epitaxial Sr0.25Ba0.75O/Si(001), with 6 added O atoms
functional: r2SCAN+rVV10
remark: an idealized interface; not checked against measurements
ion-clamped inverse interfacial capacitance C_i⁻¹: 11.7 m²/F
clamped-ion EOT penalty: 4.0 Å

a-Al2O3 covered by crystalline Mo3Pt, interfacial oxygen 2 nm⁻²
functional: DFT-r2SCAN
remark: a learned potential made the glass; this method failed its lab check
effective work function of the metal on the dielectric: 4.462 eV

β-Mo2N(001)/trigonal Ge2As2Te5(0001)
functional: r2SCAN+rVV10
remark: this method failed a lab check: work of separation
work of separation per unit area: 1.51 J/m2

HfGe on top of N-terminated diamond(001)
functional: r2SCAN with HSE06 band edges
remark: this method failed its lab check
n-SBH: 4.27 eV
p-SBH: 1.03 eV

ZrNi on top of SiGe(110)
functional: r2SCAN with HSE06 band edges
remark: this method failed its lab check
n-SBH: 0.51 eV
p-SBH: 0.52 eV

Cu(111)/ZnF2(100) stack
functional: r2SCAN+rVV10 with HSE06 band edges
n-SBH: 1.58 eV

Au(001)/Al2SiO5(101) stack
functional: r2SCAN+rVV10
remark: this method failed a lab check: a work of adhesion's change between two substrates
interface separation energy: 0.82 J/m2
work of adhesion (lesser of the work of separation and twice the metal surface energy): 0.82 J/m2
contact angle θ: 114 degrees

Ca2In on top of Si(110)
functional: DFT-r2SCAN
specific interface energy γ_i: 0.16 J/m2

zircon-type ZrSiO4(110)/cubic Fe(110)
functional: r2SCAN+rVV10
remark: this method missed its lab check
normal component of the film's electronic dielectric tensor: 3.83

cubic TmMg(110) on monoclinic NiPS3(001)
functional: r2SCAN+rVV10 with HSE06 band edges
remark: this method failed a lab check: a barrier's change between two metals on one substrate; 4f levels left out
n-SBH: 1.20 eV
p-SBH: 1.79 eV

HfW2 on top of ZnO(10-10)
functional: DFT-r2SCAN
specific interface energy γ_i: -0.79 J/m2

VSb2 on top of 4H-SiC(000-1)
functional: DFT-r2SCAN
specific interface energy γ_i: 1.82 J/m2